ScAgCuGa (F-43m)
functional: r2SCAN
formation energy: -0.3 eV/atom

InAl2NAsP (Pc), 2/2 superlattice
functional: EV93
remark: doubtful: so small a gap may close between the k-points
median energy of the optical transitions: 4.849 eV

Hg5ZnSeSTe4 (P3m1), 1/1 superlattice
functional: HSE06
calculated band gap: 0.0 eV

CuBSeS (I2_12_12_1), 1/1 superlattice
functional: GW (G0W0 from r2SCAN)
calculated band gap: 2.2 eV

VZnAlGa (I-4m2), 1/1 superlattice
functional: r2SCAN
volume: 14 Å³/atom

InBiTeSe (R-3m), 2/2 superlattice
functional: PET-OMAD-S+D3(BJ) (machine-learned potential)
remark: doubtful: it relaxed to a cell whose proportions differ from the given one's by over 8%
bulk modulus: 44 GPa

Fe2Co2Al3Si (P4mm), 2 + 2 superlattice
functional: PBEsol+DMFT
largest lasting moment of a d shell in the paramagnet: 0.437 μB
largest instantaneous moment of a d shell: 1.658 μB
mass enhancement of the quasiparticles: 1.473

AuSn2 (Fm-3m)
functional: HSE06
remark: doubtful: it includes the strain energy of another functional's geometry
formation energy: 0.0 eV/atom
experiment: AuSn2 (ε, Pbca): formation enthalpy = -42.43 kJ/mol (273 K)